Calculations on an O vacancy near an interface of the HfO₂/SiO₂/Si(001) stack (in the a-HfO₂ film, 3.5 Å past its first interface with SiO₂ (interface 2 of the stack), site's bonded neighbours: 3 Hf) with HISS (remark: one site in one model; shallow levels aren't counted; the defect moves or rebonds away from this site; a lower structure may be missing) yield a charge state stable for all Fermi levels in the Si band gap of 2 e.
With transition-state theory on ωB97M-V//r2SCAN+rVV10, we obtain for acetic acid adsorbed on hydroxylated monoclinic ZrO₂ (-111) surface with a bridging OH density of 4.5 nm⁻² (1.33 nm² of surface per supercell) (remark: not checked against measurements; includes a rearrangement of the surface) an Arrhenius activation energy of molecular desorption at 250 °C of 1.45 eV, a log10[k_des,mol (s⁻¹)] at 150 °C of -0.3, a log10[k_des,mol (s⁻¹)] at 250 °C of 3.1, a log10[k_des,mol (s⁻¹)] at 350 °C of 5.3 and a log10[k_des,mol (s⁻¹)] at 450 °C of 6.9.
With RPBE ΔSCF on r2SCAN+rVV10 geometries, we obtain for an O atom (bonded to H and C, and to Mo of the surface) of intact adsorbed EtCOOH on clean Mo(110) surface (θ = 0.89 nm⁻²) (remark: not checked against measurements) a core-level O 1s binding-energy shift (relative to O bonded to H and C in gaseous EtCOOH, after adding the adsorbate-free surface's work function) of -2.00 eV.
With HSE06, we obtain for interstitial Ir in silicon-I (overall spin moment 1 μB when the defect charge is 0, 0 μB when it is -1) (remark: such barriers missed their lab check, and real ones can be far lower) a classical electron capture barrier at charge 0 from the configuration coordinate diagram of 0.28 eV, a ΔEb for e⁻ capture (Marcus), initial charge state 0 of 0.13 eV and a non-radiative hole-capture barrier by Marcus theory, starting from charge state -1 of 0.25 eV.
With r2SCAN+rVV10 on rescaled rev-vdW-DF2 geometries, we obtain for substitutional In at the Co site 2.1 Å below the Al/Co-terminated CoAl(110) surface (remark: the same calculation in rev-vdW-DF2 missed its lab check on pure metals; the slab may have a lower magnetic state; metastable, as a structure with a displaced host atom lies over 1 eV lower) a substitutional formation energy E_f (μ_In from gaseous InH₃ minus 3/2 H₂, μ_Co from ferromagnetic solid Co) of 0.52 eV and a segregation energy relative to the equivalent site 4.1 Å below the surface (negative if this site is favored) of -1.17 eV.
With HSE06 (partly with r2SCAN force constants) + T-matrix and Boltzmann transport, we obtain for interstitial P in wurtzite AlN in P63mc (charge -1, no free-carrier scattering, 1e20 defects/cm³) (remark: the same calculation in r2SCAN missed its lab check on dopants that give free carriers; the defect's scattering is probably a little low) an average phonon-defect relaxation rate 1/τ at 2 THz, force-constant change only of 5.8 ns⁻¹, an average phonon-defect relaxation rate 1/τ at 3 THz, force-constant change only of 83 ns⁻¹, an average phonon-defect relaxation rate 1/τ at 4 THz, force-constant change only of 250 ns⁻¹, an average phonon-defect relaxation rate 1/τ at 6 THz, force-constant change only of 180 ns⁻¹, an average phonon-defect relaxation rate 1/τ at 8 THz, force-constant change only of 180 ns⁻¹ and an average phonon-defect relaxation rate 1/τ at 12 THz, force-constant change only of 160 ns⁻¹.
With r2SCAN, we obtain for a Mo atom (bonded to 3 O at 2.13 to 2.23 Å and 6 Mo at 2.57 to 3.39 Å; in the electrode's outer plane) in a stack of Mo(110)/amorphous Al₂O₃/Mo(110) with an excess of 6.2 O atoms nm⁻² (remark: one small model of the interface; the stack has a lower, rebuilt form) a net atomic charge of Mo from Bader analysis of the ground state of 0.75 e.
With rev-vdW-DF2, we obtain for the band of the Si-O stretch of OH bonded to Si (mixed with the motion of the slab's own bonds; the lower in wavenumber of 2 such; one mode per cell) at the reacting site before the step O-H* + O-Hf(C5H5)(NMe2)2* → (O)2Hf(C5H5)(NMe2)* + HNMe2 (earlier: HfCp(NMe2)3 binds at O-H and loses NMe2 as HNMe2) on amorphous SiO₂ slab bearing 4.1 OH per square nanometer of surface (computational cell 1.5 nm² in area) (remark: one small patch, and a learned potential made the glass) a bond length averaged over the stretching bonds of 1.646 angstrom.
Calculations on an adlayer of C6H6 on Ru/Si-terminated CsCl-type RuSi(110) (1.7 nm² cell) with RPBE//rev-vdW-DF2 (remark: not checked against measurements; at best metastable in rev-vdW-DF2; a forced packing, past saturation) yield an average binding energy per adsorbate at 2.9 per nm², with negative meaning bound of 1.90 eV.
With TASK, we obtain for LaPt intermetallic in Cmcm (remark: not checked against measurements) a SF, summed over both spins of 27.9 Å⁻², a vF (Fermi-surface average) of 6.71 ×10⁵ m/s and an electronic density of states at the Fermi energy, N(EF) of 0.711 states/(eV atom).
Calculations on an O atom (bonded to 1 In, 1 Ga and 1 Zn at 1.81 to 2.05 Å) in low-density non-crystalline InGaZnO₄ (mass density 4.75 g/cm³) (quenched sample no. 8, free of defects) with r2SCAN with semicore states (remark: such values missed their lab check; a learned potential made the glass) yield a ¹⁷O NMR quadrupolar coupling parameter C_Q of 5.99 MHz.
With ωB97M-V//r2SCAN+rVV10, we obtain for the reaction In* + F* + Ga(NMe2)3(g) → In(NMe2)* + GaF(NMe2)2(g) at a top In atom (originally bonded to 6 F) on InF3(01-12) (1.17 nm² cell) (remark: not checked against measurements) a ΔE_uptake of the ligand of -0.44 eV.
Calculations on O migration by the interstitial mechanism in Mo3Al in Pm-3n (under 1 bar each of H2O and H2, as if the solution stayed dilute and no compound formed) with PBEsol + harmonic transition-state theory on rescaled r2SCAN geometries and vibrations (remark: not checked against measurements) yield a log10 permeability in atoms/(m·s) at 100 °C of -16.7, a log10 permeability in atoms/(m·s) at 400 °C of 0.0 and a log10 permeability in atoms/(m·s) at 800 °C of 7.9.
With r2SCAN-D4//ωB97X-D3(BJ), we obtain for an intermediate of the gas-phase ligand exchange Cu(iPr-amd) + AlCl3 → CuCl + Al(iPr-amd)Cl2 (singlet, with both the old and the new bonds; iPr-amd: N,N'-diisopropylacetamidinate) (remark: not checked against measurements) a 298 K enthalpy referenced to the isolated reactants of -297.7 kJ/mol.
Calculations on AlN (wurtzite), Mg content 12.5% and Si content 12.5% of cation sites (relaxed lattice parameters and positions (zero stress), one Al₃₆Mg₆Si₆N₄₈ SQS, no configurational averaging) with HSE06 (remark: not checked against measurements) yield an a-axis lattice parameter of 3.115 angstrom and a lattice constant c of 4.978 angstrom.
Calculations on the gas-phase dissociative ionization e⁻ + ZrHCl2 → ZrHCl⁺ + Cl + 2 e⁻ with B2GP-PLYP-D3(BJ)//ωB97X-D3(BJ) (remark: not checked against measurements) yield a thermochemical threshold Eth(0 K) of 12.40 eV.